Computed values

r2SCAN+rVV10 predicts that one In atom on free-standing monolayer 1H-MoS2 with a vacancy of one Mo and three of its S neighbours (cut from the upper face) (where it lands from below) (remark: this method missed its lab check) has a z coordinate relative to the sheet's mid-plane of -2.97 Å. r2SCAN+rVV10 predicts that a C atom (bonded to H, O and C) of gaseous acetaldehyde (MeCHO) (isolated molecule) has a d(C–H) of 1.11 Å, a d(C–O) of 1.20 Å and an internuclear distance of the carbon-carbon bond of 1.50 Å.